HfZrCSb (P63mc) | BEEF-vdW | ΔH_f -0.78 eV atom⁻¹
CdHg2Te3 (I-4m2) | GGA-PBEsol | ΔH_f -0.22 eV atom⁻¹
Hf2Nb2CN3 (Pmm2) | PET-OMat-S (machine-learned potential) | ΔH_f -1.25 eV atom⁻¹
HgB2C8N8 (P-3m1) | r²SCAN+D3(BJ) | ΔH_f 0.32 eV atom⁻¹
TaRu3Ga2 (P4/mmm) | MS-B86bl | ΔH_f -0.48 eV atom⁻¹
Ti6NiAs2 (P-62m) | LDA | ΔH_f -0.75 eV atom⁻¹
La2Ir2Ni (Immm) | HSE06 | ΔH_f -0.62 eV atom⁻¹
Ru2Co2Ni (P2/m) | GGA-PBEsol | ΔH_f 0.16 eV atom⁻¹
BaCu2GaS4 (I-42m) | optB88-vdW (remark: doubtful: it includes the strain energy of another functional's geometry) | ΔH_f -1.01 eV atom⁻¹
Mo4SSe7 (P3m1) | SOGGA11 (remark: doubtful: it includes the strain energy of another functional's geometry) | ΔH_f -0.39 eV atom⁻¹
BeCu2GeS4 (I-42m) | SOGGA | ΔH_f -0.51 eV atom⁻¹
TiW2 (Fd-3m) | r²SCAN | ΔH_f 0.04 eV atom⁻¹